{"compound": "Sr2AlGe3", "space_group": "Pnma", "method": "r2SCAN+rVV10", "crystallographic density Dx [g/cm^3]": 4.59, "energy relative to competing phases [meV per atom]": 9, "energy of cohesion [eV per atom]": 3.90, "D(EF) [per eV per atom]": 0.22}
{"compound": "In5Bi2Te", "space_group": "Cm", "system": "(100) surface", "method": "RPBE", "E_surf [J/m^2]": 0.15}
{"compound": "K2ZnSe2", "space_group": "Ibam", "method": "r2SCAN+rVV10", "crystallographic density Dx [g/cm^3]": 3.49, "energy relative to competing phases [meV per atom]": -46, "energy of cohesion [eV per atom]": 3.01}
{"compound": "La2Pd4Al3", "space_group": "Cmce", "system": "(021) surface", "method": "DFT (PBEsol)", "E_surf [J/m^2]": 1.27}
{"compound": "Zr6PtBi2", "space_group": "P-62m", "method": "r2SCAN meta-GGA", "shear modulus of elasticity [GPa]": 59, "Young's modulus of elasticity [GPa]": 151}
{"compound": "Ba2BiIrO6", "space_group": "R-3", "method": "r2SCAN meta-GGA", "formation energy [eV per atom]": -1.90}
{"compound": "HfTa3Ga2", "space_group": "Fmm2", "system": "(110) surface", "method": "r2SCAN meta-GGA", "E_surf [J/m^2]": 2.40}
{"compound": "half-Heusler TiRhSb", "space_group": "F-43m", "method": "r2SCAN meta-GGA", "formation energy [eV per atom]": -0.94}
{"compound": "BiSnSe2Br", "space_group": "C2/m", "system": "(001) surface", "method": "r2SCAN+rVV10", "E_surf [J/m^2]": 0.22}
{"compound": "ordered Ga0.2Al0.8Sb", "space_group": "Imm2", "system": "(010) surface, atoms: as cut", "method": "band alignment in G0W0 (on r2SCAN's bands)", "quasiparticle ionisation energy (IE) from G_0W_0 [eV]": 5.57, "electron affinity from one-shot GW [eV]": 3.79}
{"compound": "Nb2Fe3Co", "space_group": "P63/mmc", "method": "r2SCAN meta-GGA", "minimum anti-site pair energy [eV]": -0.03}
{"compound": "BaInAlTe4", "space_group": "P4/nbm", "system": "neutral Al vacancy", "method": "r2SCAN+rVV10", "vacancy-induced change in total magnetic moment [μB]": 1}
{"compound": "Ti2GeC MAX phase", "space_group": "P63/mmc", "system": "face: (0 0 1)", "method": "r2SCAN meta-GGA", "surface energy γ of the (001) face with its energetically favored termination [J/m^2]": 1.94, "work function of the most stable (001) termination [eV]": 5.55}
{"compound": "Ti6Nb17WO36", "space_group": "P1", "method": "r2SCAN+U", "calculated band gap Eg [eV]": 0.51}
{"compound": "La2Cu3In5", "space_group": "Ibam", "method": "r2SCAN meta-GGA", "net magnetic moment μ [Bohr magnetons per atom]": 0.00}
{"compound": "ZnBeO2", "space_group": "I-42d", "method": "HSE06 hybrid DFT", "calculated band gap Eg [eV]": 4.65}
{"compound": "TiCo4Be3", "space_group": "P4/mmm", "system": "(211) surface, no spin", "method": "r2SCAN meta-GGA", "E_surf [J/m^2]": 3.17}
{"compound": "Li3Mn3Ti2O10", "space_group": "P-1", "method": "r2SCAN+U", "formation energy [eV per atom]": -2.50}
{"compound": "Ti3O2", "space_group": "R-3c", "method": "r2SCAN meta-GGA", "shear modulus of elasticity [GPa]": 120, "Young's modulus of elasticity [GPa]": 304}
{"compound": "NbNiAl", "space_group": "Amm2", "method": "r2SCAN meta-GGA", "shear modulus of elasticity [GPa]": 105, "Young's modulus of elasticity [GPa]": 264}
{"compound": "PtIn6Ga2O8", "space_group": "Fm-3m", "method": "r2SCAN meta-GGA", "cell volume per atom [Å³/atom]": 14.8}
{"compound": "SmTiGe", "space_group": "P4/nmm", "method": "r2SCAN meta-GGA", "crystallographic density Dx [g/cm^3]": 6.81, "D(EF) [per eV per atom]": 0.61}
{"compound": "Ag2CuSbS4", "space_group": "I-42m", "method": "r2SCAN meta-GGA", "bulk modulus B [GPa]": 61}
{"compound": "Ge2TeS", "space_group": "P21/m", "system": "(100) surface", "method": "r2SCAN+rVV10", "ionisation energy [eV]": 4.67}